First-principles data

| formula | symmetry | theory | remark | result |
|---|---|---|---|---|
| RuLu2NaO6 | #14 | r2SCAN | - | largest atom-resolved magnetic moment 1.58 μ_B; volume magnetization μ0M 0.00 T; energy of the lowest non-ferromagnetic order relative to the ferromagnetic state -14 meV per magnetic atom |
| Fe2MnLi3F12 | #14 | r²SCAN+U | the magnetic order is undecided | largest atom-resolved magnetic moment 4.03 μ_B; volume magnetization μ0M 0.24 T; energy of the lowest non-ferromagnetic order relative to the ferromagnetic state -38 meV per magnetic atom |
| CoK2Br4 | #11 | r2SCAN | - | largest atom-resolved magnetic moment 2.49 μ_B; volume magnetization μ0M 0.00 T; energy of the lowest non-ferromagnetic order relative to the ferromagnetic state 0.0 meV per magnetic atom |
| WCrMnO6 | #102 | r²SCAN+U | - | largest atom-resolved magnetic moment 3.38 μ_B; volume magnetization μ0M 0.00 T; energy of the lowest non-ferromagnetic order relative to the ferromagnetic state -12 meV per magnetic atom |
| MnCs2I6 | #225 | r²SCAN+U+rVV10 | - | largest atom-resolved magnetic moment 4.15 μ_B; volume magnetization μ0M 0.10 T; abs((N_↑ − N_↓)/(N_↑ + N_↓)) at EF 58 %; energy of the lowest non-ferromagnetic order relative to the ferromagnetic state 44 meV per magnetic atom |
| NaGd4As3S2 | R-3m | r²SCAN+rVV10 | the magnetic order is undecided | largest atom-resolved magnetic moment 7.03 μ_B; volume magnetization μ0M 0.67 T; abs((N_↑ − N_↓)/(N_↑ + N_↓)) at EF 60 %; energy of the lowest non-ferromagnetic order relative to the ferromagnetic state -3 meV per magnetic atom |
| CrTi4Si3 | #140 | r2SCAN | - | largest atom-resolved magnetic moment 2.05 μ_B; volume magnetization μ0M 0.00 T; abs((N_↑ − N_↓)/(N_↑ + N_↓)) at EF 0.0 %; energy of the lowest non-ferromagnetic order relative to the ferromagnetic state -91 meV per magnetic atom |
| Li3FeF6 | C2 | r²SCAN+U | the magnetic order is undecided | largest atom-resolved magnetic moment 4.08 μ_B; volume magnetization μ0M 0.00 T; energy of the lowest non-ferromagnetic order relative to the ferromagnetic state -0.4 meV per magnetic atom |
| BiAu2U2 | #139 | PBE | - | largest atom-resolved magnetic moment 0.84 μ_B; volume magnetization μ0M 0.21 T; abs((N_↑ − N_↓)/(N_↑ + N_↓)) at EF 67 %; energy of the lowest non-ferromagnetic order relative to the ferromagnetic state 8 meV per magnetic atom |
| CrGe | P213 | r2SCAN | - | largest atom-resolved magnetic moment 2.66 μ_B; volume magnetization μ0M 0.00 T; abs((N_↑ − N_↓)/(N_↑ + N_↓)) at EF 0.0 %; energy of the lowest non-ferromagnetic order relative to the ferromagnetic state -82 meV per magnetic atom |
| VTiO4 | #20 | r²SCAN+U | - | largest atom-resolved magnetic moment 0.81 μ_B; volume magnetization μ0M 0.17 T; energy of the lowest non-ferromagnetic order relative to the ferromagnetic state 1 meV per magnetic atom |
| ZnNi2Co3 | #123 | r2SCAN | - | largest atom-resolved magnetic moment 2.02 μ_B; volume magnetization μ0M 0.00 T; abs((N_↑ − N_↓)/(N_↑ + N_↓)) at EF 0.0 %; energy of the lowest non-ferromagnetic order relative to the ferromagnetic state -6 meV per magnetic atom |